Simulation summary

At the r²SCAN level, monoclinic Nb1 O6 Rb1 Sr1 Ti1 [Cm] shows a density ρ of 5.27 g/cm^3, an energy relative to the most stable decomposition products of 28 meV per atom and a cohesion energy of 6.12 eV per atom. At the full matrix elements in PBEsol, on HSE06's bands level, hexagonal K1 Sb1 Sn1 [P6₃mc] (carriers: electrons) shows an electron mobility calculated with full electron–phonon matrix elements of 290 cm2/V·s. At the HSE level, CsI2Cl5 [P-1] shows a computed band gap of 2.6 eV. At the r2SCAN+U level, rhombohedral Be2 Co1 Cu1 O4 [R3̄m] shows a modulus of elasticity in shear of 106 GPa and an elastic modulus of 273 GPa.